First-principles data

Si-terminated hexagonal MoSi₂(101̄1) with an adsorbed layer of CH₃, lateral cell area: 1.07 nm²; rev-vdW-DF2 (remark: not checked against measurements; the surface itself rearranges; at best metastable in rev-vdW-DF2; may be far too high, as forms that rebuild the surface were set aside); mean adsorption energy per adsorbate (negative if bound) (13.1 per nm²): -1.60 eV
bcc Mo Σ3 (111)[11̄0] symmetric tilt grain boundary containing Al solute, solute coverage of one atom per 0.69 nm²; DFT (r2SCAN) (remark: not checked against measurements); free-surface segregation energy from a substitutional site in bulk Mo (negative if bound) (solute left where the cleavage finds it): -0.71 eV
bare W(110), Mo(CO)6 adsorbed on a full inhibitor layer of benzaldehyde (bound by benzaldehyde → C7H5O* + ½ H2; 2.0 per nm²), 1.48 nm² cell; rev-vdW-DF2//r²SCAN+rVV10 (remark: not checked against measurements); molecular adsorption energy (negative if bound): -0.37 eV
wurtzite GaN (space group P6₃mc, #186), native N interstitial adjacent to a native N interstitial, charge +1, spin 1/2, about C1 symmetry, nucleus: N with 2 N at 1.34 to 1.40 Å and 1 Ga at 1.87 Å, part of the defect and with the most spin, mean of 2 alike; r²SCAN on HSE06 geometries; quadrupole coupling eQVzz/h of ¹⁴N: 4.34 MHz; net spin on the atom (in its Voronoi cell): 0.366 electrons
monoclinic HfO₂ (space group P2₁/c, #14), Hf-site Mg, total magnetic moment 0 μB for q = 0 and 1 μB for q = -1; HISS (remark: one charge is never the lowest (negative U)); mass-weighted displacement ΔQ between the charge states (0/-1): 5.75 amu^½ Å; largest displacement of an atom between the charge states (0/-1): 0.84 Å
Si2N2O (space group Cmc21), C on N's site next to a vacancy of O, charge +2, spin 1/2, about C1 symmetry, nucleus: Si with 1 O at 1.61 Å, 2 N at 1.70 to 1.75 Å and 1 C at 1.80 Å, 1.8 Å from the atom with the most spin; hybrid DFT (HSE06) (remark: the isotropic part lacks core polarization); principal ²⁹Si hyperfine value (smallest in size): 32.1 MHz; principal ²⁹Si hyperfine value (middle in size): 35.5 MHz; principal ²⁹Si hyperfine value (largest in size): 36.9 MHz
gas-phase reaction GeCl4 + HF → GeFCl3 + HCl; ωB97M-V//PBE0-D3(BJ) (remark: not checked against measurements; the barrier from the reactants' complex may be much higher); activation enthalpy at 298 K (one step, from separated reactants): 112.0 kJ/mol; Gibbs energy of activation at 298 K and 1 bar (one step, from separated reactants): 150 kJ/mol; Gibbs energy of activation at 500 K and 1 bar (one step, from separated reactants): 177 kJ/mol; Gibbs energy of activation at 700 K and 1 bar (one step, from separated reactants): 205 kJ/mol
amorphous Si3N4 with 4.3 NH2 and 4.3 NH per nm², reaction N-H* + MoOF4 → N-MoF4(OH)*, 1.16 nm² cell; r²SCAN+rVV10 (remark: this method missed its lab check on barriers; a higher saddle may lie on the way; an electron probably moves on adsorption; its edge-sharing tetrahedra may be unusually reactive; one patch of a glass that a learned potential made; the saddle may be that of another motion; the slab has a lower form); activation barrier (from the adsorbed state): 1.32 eV
gas-phase dissociative ionization e⁻ + MoMe(CO) → MoMe + CO⁺ + 2 e⁻; CCSD(T)//ωB97X-D3(BJ) (remark: not checked against measurements); thermochemical threshold energy at 0 K: 14.92 eV
reaction Ru(acac)3* → Ru(CH3C(O)CHC(CH2)O)(acac)2* + H* on Ru(0001) precovered with 13.2 Al per nm², 1.59 nm² cell, acac: acetylacetonate; RPBE//rev-vdW-DF2 (remark: the surface itself rearranges; the search may have missed a lower arrangement of the layer); energy of the transition state relative to the gas-phase reactant: 2.02 eV; energy of the transition state less that on the clean surface, both relative to the gas: 0.73 eV
a 4-atom Ni cluster on monolayer WS2, lowest heaped or upright form; r²SCAN+rVV10; shortest Ni-Ni distance within the cluster: 2.34 Å; shortest distance to a surface S atom: 2.11 Å; net Bader charge on the cluster: 0.88 e; net Hirshfeld spin moment on the cluster: 0.5 μB; adhesion energy against the free cluster frozen in this shape (positive if bound): 5.96 eV
atomic oxygen occupying a subsurface interstice of cobalt/silicon-terminated CoSi(100), 1.3 O atoms/nm², lowest-energy site within 2.15 Å below the surface; rev-vdW-DF2; largest displacement of a host atom: 0.60 Å; strain energy of the host lattice: 1.49 eV
anatase TiO₂ co-doped with 1 P on Ti and 1 N on O sites per 8 formula units, most stable arrangement identified, cell fully relaxed at 0 GPa; DFT-PBEsol (remark: the same calculation in r2SCAN+rVV10 missed its lab check; these methods wrongly put other TiO2 phases below rutile); energy relative to the rutile phase: -84.4 meV per formula unit
amorphous InGaZnO4 of low density (5.53 g/cm³), O atom (bonded to 2 In and 1 Zn at 1.98 to 2.10 Å), defect-free, quenched sample 7; HSE06 on r²SCAN geometries (remark: such values missed their lab check; a learned potential made the glass); quadrupole coupling C_Q of ¹⁷O: 5.11 MHz
w-GaN:Lu with Lu at 16.7% of cation sites, σ = 0, Ga₄₀Lu₈N₄₈ SQS (one configuration), homogeneous P reversal, wurtzite → h-BN-like → inverted wurtzite; r²SCAN+rVV10 (remark: not checked against measurements); switching barrier: 352.1 meV per formula unit; energy of the reversed state relative to the start, with the dopants left in place: 1.5 meV per formula unit; spontaneous polarization (half the charge switched along c): 123.2 μC/cm²
gaseous MnH, name: manganese monohydride; B2GP-PLYP-D3(BJ)//ωB97X-D3(BJ) (remark: not checked against measurements); anion vertical detachment energy: 0.70 eV